Calculated properties

When LaNdRh₄Pt₆ in Immm, no. 71 is calculated with DFT-PBEsol, the mean interatomic distance between neodymium and its 18 nearest neighbouring atoms is 3.297 angstrom.
We ran DFT-r2SCAN on LuCdPO in R-3m (on the lattice of LuZnPO) and found that its mean nearest-neighbour distance is 2.287 angstrom and its mean Cd-site bond distance (CN = 7) is 2.656 angstrom.
When Sn₃GeS₂Se₆ in P3m1, no. 156 (ε_biax = +1.6% in the (0001) plane) is calculated with DFT-r2SCAN, the calculated minimum vertical band gap is 0.752 eV.
When AgCuIn₂Te₄ in I4̄2m, no. 121 (ε_biax = +2% in the (001) plane) is calculated with r2SCAN+D3(BJ) (remark: doubtful: the gap is so narrow that the bands may be crossed or inverted), the calculated minimum vertical band gap is 0.141 eV.
We ran DFT-PBEsol on MgCdSnS₃ in P3m1, no. 156 and found that its enthalpy of formation is -0.81 eV atom⁻¹.
When ZrAu₄Ag in C2/m, no. 12 is calculated with AM05, the V/N is 17.5 Å3/atom.
When BaSrPd2Ge6 in Amm2 is calculated with SevenNet-l3i5 (machine-learned potential), the enthalpy of formation is -0.55 eV atom⁻¹.
When SrMgO₂ in P4/mmm, no. 123 is calculated with MN12-SX, the calculated bandgap is 3.96 eV.
We ran DFT-r2SCAN on AgZnInS₃ in Cm, no. 8 (same cell size and shape as AgCdInS₃) and found that its mean nearest-neighbour distance is 2.446 angstrom and its mean Zn-site bond distance (CN = 4) is 2.418 angstrom.
When Cu₂ZrCl₆ in R3, no. 146 is calculated with rVV10, the incompressibility is 20 GPa.
When Ge₄I₃Br₅ in Cm, no. 8 is calculated with DFT (LDA), the effective mass of electrons is 0.30 m0.
When Ti₅Ta in P1̄, no. 2 is calculated with DFT-HSE06, the enthalpy of formation is 0.10 eV atom⁻¹.
When CsLiTa₂O₆ in Pmm2, no. 25 is calculated with DFT-PBEsol (remark: doubtful), the incompressibility is 117 GPa.
When ZrTaV₂Ge₂ in P4mm, no. 99 is calculated with WC, the electronic DOS in a window of about ±0.2 eV centered on the Fermi energy is 0.430 states/eV per atom.
We ran TM on PdAgN₂ in R3̄m, no. 166 (same cell size and shape as PdAgO₂) and found that its electronic DOS in a window of about ±0.2 eV centered on the Fermi energy is 0.957 states/eV per atom and its mean magnitude of the group velocity on the Fermi surface is 2.207 10⁵ m/s.
When Hf₂Zr₂GeSi in C2, no. 5 is calculated with r2SCAN+D3(BJ)-ATM, the electronic DOS in a window of about ±0.4 eV centered on the Fermi energy is 0.463 states/eV per atom and the energy of mixing ΔE_mix (reference states: Hf₄GeSi and Zr₄GeSi, both in space group I422) is 3.282 meV/atom.
When 2H-stannic sulfide (+0.8% uniaxial deformation along [112̄0]) is calculated with HSE06+D3(BJ), the calculated bandgap is 2.14 eV. In experiments on unstrained SnS2 (P-3m1), the band gap is 2.2 eV (298 K, direct).
When Ca₃ZnSn₂ in P4/mmm, no. 123 is calculated with DFT-r2SCAN, the ρ × λ parallel to the c axis is 59.95 10⁻¹⁶ Ω m².
We ran DFT-r2SCAN on TiPt₂In in Fm3̄m, no. 225 (same cell size and shape as TiNi₂In) and found that its mean nearest-neighbour distance is 2.629 angstrom and its mean Pt-site bond distance (CN = 8) is 2.629 angstrom.
When cesium strontium chloride (CsSrCl₃) in P4/mbm, no. 127 is calculated with BEEF-vdW, the enthalpy of formation is -2.52 eV atom⁻¹.
We ran WC on CsKLi₄LaAcAs₄ in Cm, no. 8 (remark: doubtful: it includes the strain energy of another functional's geometry) and found that its energy of mixing ΔE_mix (reference states: K₂Li₄LaAcAs₄ and Cs₂Li₄LaAcAs₄, both in space group C2/m) is 7.264 meV/atom.
We ran PET-OMAD-S (machine-learned potential) on Cu₂ZnGeTe₃S in Cm, no. 8 (+2.4% uniaxial deformation along [010]) and found that its min. optical phonon freq. at Γ (imag. as negative) is 55.39 1/cm.
When Li₃ClI₂ in Imm2, no. 44 is calculated with DFT-PBEsol, the enthalpy of formation is -1.52 eV atom⁻¹.
We ran DFT-HSE06 on TaNb₅ in C2/m, no. 12 and found that its V/N is 17.9 Å3/atom.